1. RbInH3 in Pm-3m: PBEsol mass density 4.41 g cm⁻³, D(E_F) 0.13 per eV per atom
2. BeIn2Si4As8 in I-4: r²SCAN+rVV10 ΔE_f -0.2 eV atom⁻¹
3. chalcopyrite LiInTe2 in I-42d: r²SCAN+rVV10 electron density-of-states effective mass 0.26 m_e, minimum directional electron effective mass 0.26 m_e, electron effective mass in the heaviest direction 0.32 m_e, energy separation to the next conduction band at the CBM 0.75 eV, density of states effective mass of holes m_dh 0.87 m_e, lowest hole effective mass in any crystal direction 0.66 m_e
4. Sr4Al4Si4H3 in P3m1: PBEsol mass density 3.26 g cm⁻³, D(E_F) 0.10 per eV per atom